Computed values

We ran r2SCAN with HSE06 band edges on a Pd₂Si contact on AlSb(110) (remark: this method failed a lab check: a barrier's change between two contacts on one III–V crystal; this method failed a lab check: a barrier's change between two nitrides or other such compounds on Si or Ge) and found that its electron barrier is 1.01 eV and its hole barrier is 0.57 eV.
We ran r2SCAN+rVV10 on cubic GaN(110)/SiC(110) (F-43m) (remark: this method missed its lab check) and found that its conduction offset (film less substrate) is -0.33 eV. In experiments on the interface of SiC with GaN, the conduction band offset is 0.62 eV (in size, on 6H-SiC, type-II).
We ran a dielectric-dependent hybrid+SOC on LaScO₃/SrSnO₃, strained to SrSnO₃ (001) and found that its hole barrier from the first layer into the second is 0.649 eV, its calculated first layer's gap is 6.173 eV and its calculated second layer's gap is 4.281 eV.
We ran r²SCAN on crystalline Ti3Rh on amorphous HfO2 with 4.5 O/nm² between them (remark: a learned potential made the glass) and found that its work function of the parted electrode is 4.250 eV and its unrelaxed work of separation is 4.411 J/m².